Simulation summary

Crystal, Symmetry, System, Method, Remark, Result
Tl2Se5, -, "(010) film, about 12 Å thick, with Te for the outermost Se", r2SCAN, -, electron affinity χ 4.29 eV
CaLaZnIn, F-43m, -, PET-OMAD-S (machine-learned potential), -, lowest q = 0 optical phonon frequency ν_opt (minus sign if imaginary) 82.31 cm^-1
Ca2AgGaN(001) surface, P21/m, 7.4 Å thick, HSE12s, -, "near-Fermi-level density of states (DOS, window half-width ≈ 0.2 eV) 0.259 states/eV per atom"
Bi3InSe6(010) surface, P21/m, 4.1 Å thick, LDA, -, ionization potential 5.65 eV
Mn2Cr3AlSe8, R-3m, -, r2SCAN, -, ΔHf -0.92 eV/atom
beta-Gd2Mo3O12, P-421m, -, RS-DDH, -, calculated max. energy gap near EF 5.981 eV; calculated energy of the lowest unoccupied state relative to the highest occupied state 5.981 eV; maximum local spin moment 6.927 μ_B
SrNi2F6, P-31m, -, r²SCAN+rVV10, -, magnetic moment 0.44 μB/atom
AlB2-type YSi2, -, "Mg(Y), substitution level 1/8", r2SCAN, -, a-axis length 4.082 Å; lattice constant c 3.949 Å; mean dopant–neighbour distance over the 12 closest atoms 3.049 Å; ΔV_atom/V_atom -0.809 %
ScSbSe2Te, Cm, "two-dimensional structure, 1 ML", r²SCAN+D3(BJ), -, CBM effective mass 0.35 m_e
Ir7Co, Fm-3m, "Rh(Co), substitution level 1/4", r2SCAN, doubtful, net spin magnetisation per cell 9.798 μ_B
hexagonal Laves phase YRu2(10-10) surface, -, 4.5 Å thick, PBEsol, -, "near-Fermi-level density of states (DOS, window half-width ≈ 0.2 eV) 1.581 states/eV per atom"
Pd12In3Sn, P4/mmm, "neutral In vacancy (site 1 of 2), 32-atom cell", PBEsol, -, "near-Fermi-level density of states (DOS, window half-width ≈ 0.4 eV) 0.797 states/eV per atom"
MgPrPtIn3, Pmma, -, PBEsol, -, magnetic moment 0.39 μB/atom
TiRuO3, R-3, "neutral Ru vacancy, 40-atom cell", DD-r²SCANH, -, calculated max. energy gap near EF 0.583 eV; calculated energy of the lowest unoccupied state relative to the highest occupied state 0.185 eV; net spin magnetisation per cell 2 μ_B; maximum local spin moment 0.310 μ_B
HfWTi3C5, R3m, "Ti(W) (q = 0), 40-atom cell, μi = μi(pure element)", r2SCAN, -, defect formation energy -2.32 eV
K2VBr6(001) surface, C2/m, 17.8 Å thick, r2SCAN, -, maximum local spin moment 1.086 μ_B
Ba2Fe2OSe2F2(100) surface, I4/mmm, 6.2 Å thick, PBEsol, -, magnetic moment 0.75 μB/atom
Ta3TiC2Sn2(11-20) surface, P3m1, 8.0 Å thick, HSE06, doubtful: it includes the strain energy of another functional's geometry, surface formation energy 2.13 J/m2
SrHfPd2(110) surface, P4/mmm, 7.2 Å thick, TM, doubtful: it includes the strain energy of another functional's geometry, surface formation energy 1.10 J/m2
Au3TaSeS3, R3m, -, HSE06, -, V/N 26.9 Å3/atom
Hg4STe3, R3m, -, HSE06, -, calculated energy of the lowest unoccupied state relative to the highest occupied state 0.000 eV
MnRuFeAl, R3m, -, BLYP, "doubtful: the average over energy may be far from the value at the Fermi level itself, and can even change the other way", "near-Fermi-level density of states (DOS, window half-width ≈ 0.4 eV) 0.578 states/eV per atom"
Cu5Si2S7, P1, "Ni(Cu) (site 3 of 3), substitution level 1/10", vdW-DF2, doubtful: it includes the strain energy of another functional's geometry, substitution energy 0.08 eV
Sc2Se2Te, Immm, "Sb(Te), substitution level 1/9", MS-PBEl, -, calculated energy of the lowest unoccupied state relative to the highest occupied state 0.206 eV